Within PET-OMat-S (machine-learned potential), a neutral He interstitial in K3Cu3P2 in R-3m (32-atom cell, from the pure elements) is found to have a formation energy of 0.39 eV.
The Si_Ga defect (next to 2 As and 2 Sb) in Ga4AsSb3 in P-4m2 (1 out of 16) was studied in PBEsol (remark: doubtful), where its substitution energy equals 0.97 eV.
The neutral v_Al defect (site 4 of 6) in Al6NP4As in Pm (48-atom supercell, referenced to the pure elements) was studied in PBEsol (remark: doubtful), where its formation energy equals 4.09 eV.
Within r2SCAN, Lu4PdAuCu2 in Pm is found to have a density of states within about 0.4 eV of the Fermi level of 0.625 states/eV per atom, a shear modulus (Hill average) of 30.69 GPa, a Young's modulus (Hill average) of 82.81 GPa, an energy of mixing from Lu2AuCu and Lu2PdCu in the Pmc21 structure of -0.291 meV/atom, a Poisson's ratio (Hill average) of 0.349 and a longitudinal speed of sound in a polycrystal of 3.423 km/s.
Cs3ReO5 in Cmcm was studied in HSE06, where its lattice constant a equals 9.763 Å, its lattice constant b equals 8.977 Å and its lattice constant c equals 9.115 Å.
The neutral Al_Mg defect in Mg3Y3Zn2Al in P31m (27-atom supercell, referenced to the pure elements) was studied in PET-OMAD-S (machine-learned potential) (remark: doubtful: it relaxed to a cell whose proportions differ from the given one's by over 8%), where its formation energy equals -0.53 eV.
CoAu3Cu2Sn6 in C2/m was studied in r2SCAN, where its density of states within about 0.4 eV of the Fermi level equals 0.383 states/eV per atom.
Within PBEsol, the S_Se defect (site 1 of 3) in Sc8As3Se4 in C2/m (doped with 25% sulfur) is found to have a density of states within about 0.4 eV of the Fermi level of 0.455 states/eV per atom.
Within BEEF-vdW, a 2D slab of FeTaTe3 in P2_1/m (layer count 1) is found to have a net magnetic moment of 0.38 μB per atom.
Within HISS, a sheet of MoSn4S10 in C2/m (1 layer) is found to have an ionization potential of 7.39 eV.
Within r2SCAN, Cr2Si2O7 in C2/m (remark: not the ground state) is found to have a lattice constant a of 6.168 Å, a lattice constant b of 8.246 Å and a lattice constant c of 4.616 Å.
The (100) facet of Cu5In in Cmmm (t_film = 7.6 Å) was studied in r2SCAN, where its surface energy equals 1.38 J/m².
The neutral v_O defect (site 2 of 4) in SrCaU2O8 in P2/m (24-atom supercell, referenced to the pure elements) was studied in HSE06 (remark: doubtful: it includes the strain energy of another functional's geometry), where its formation energy equals 2.04 eV.
Fe4S2TeSe in P4mm was studied in rev-vdW-DF2, where its volume equals 17.9 Å³ per atom.
The (101) facet of Ti5PdSb2 in I4/mcm (t_film = 11.5 Å) was studied in PBEsol, where its surface energy equals 1.73 J/m².
Within HSE06, the (100) facet of MnCoNi2 in I4/mmm (t_film = 3.5 Å) is found to have a density of states within about 0.2 eV of the Fermi level of 0.182 states/eV per atom, a spin polarisation near the Fermi level of 64.35 % and a largest spin moment on one atom of 4.220 μB.